Calculated properties

compound, symmetry, method, lowest optical phonon at the zone centre (negative if imaginary) [cm⁻¹]
Sn2HfSc3C2, "P3m1, No. 156", PET-MAD-S 1.6 (machine-learned potential), 52.29
CuAgCo, "C2/m, No. 12", MACE-MPA-0 (machine-learned potential), 75.62
BiCdKCl6, "P312, No. 149", GGA-PBEsol, 33.98
Sn2BaGe2, "I4/mmm, No. 139", PET-OMat-S (machine-learned potential), 57.27
Ta3Nb5, P4/mmm, MACE-MPA-0 (machine-learned potential), 22.19
BaAu2BiSb, P4/nmm, LDA, -40.84
Y2Ge3, "Immm, No. 71", PET-OMat-S (machine-learned potential), 87.72
MgGeN2, I-42d, PET-OMAD-S (machine-learned potential), 244.7
Zn4CdSeTe4, "Imm2, No. 44", PET-OMat-S (machine-learned potential), 38.74
Cu2Pd5Ti, "I4/mmm, No. 139", EAM (force field), 95.97
AgPd3Hf2, "P4mm, No. 99", GGA-PBEsol, 79.27
PdZrSi, "P-62m, No. 189", PET-OMat-S (machine-learned potential), 91.65